Calculated properties

Zr4CdSnC2 (space group P-6m2), Pb substituting for Sn (Pb_Sn), 1 in 4; DFT (LDA); average DOS within approximately ±0.4 eV of the Fermi level 0.487 states/eV per atom
WMo3Se2Te6 (space group P3m1), neutral Se-on-Te antisite defect (Se_Te) (site 5 of 6), 36-atom cell; rVV10; theoretical largest gap near EF 0.319 eV; theoretical HOMO-LUMO energy gap ΔEHL 0.319 eV
W (tungsten), (110) facet, 9.0 Å film; revPBE; average DOS within approximately ±0.2 eV of the Fermi level 0.727 states/eV per atom
Cd4SSe2Te (space group P3m1), neutral Cd-on-Se antisite (site 2 of 2), 32-atom cell; DFT-PBE; mean radial shift ⟨Δr⟩ of the defect's first neighbours (negative if inward) 0.177 angstrom; max. displacement of host atoms 0.643 angstrom
HfZrO4 (HZO) (space group Pc), (010) facet, 5.0 Å film; HSE06@PBE; electron affinity χ 3.18 eV
FePdNi2 (space group I4/mmm), (100) facet, 5.4 Å film; DFT-PBEsol; mean nearest-neighbor separation 2.495 angstrom; geometric slab thickness excluding atomic radii 3.748 angstrom; shortest interatomic contact 2.462 angstrom
ScGe2SbS5 (space group P3m1), two-dimensional crystal, 2 layers; rVV10 (remark: doubtful); E_vac − EF 6.68 eV
HfZr5N6 (space group P-1), Sc substituting for Zr (site 2 of 3), 1 in 10; DFT-PBEsol; substitutional energy -0.52 eV
Pd3Au2CuSn6 (space group P-3m1), Ga substituting for Au (Ga_Au), 16.7% Ga; DFT-PBE; lattice parameter a 4.225 angstrom; c-axis lattice parameter 16.63 angstrom; average of the 8 shortest interatomic distances from the doping site 2.869 angstrom; relative change in volume per atom 0.175 %
BaAg5 (space group P6/mmm), neutral Ag monovacancy (V_Ag) (8-fold site), 36-atom cell, Ag-rich; DFT-PBEsol; formation energy 0.85 eV
MgAu2PbSn2 (space group R3m); DFT-PBEsol; average DOS within approximately ±0.4 eV of the Fermi level 0.398 states/eV per atom
InP (indium(III) phosphide), Cd substituting for In (Cd_In), 1 in 16; PBEsol+D3(BJ) (remark: doubtful: it includes the strain energy of another functional's geometry); substitutional energy 0.97 eV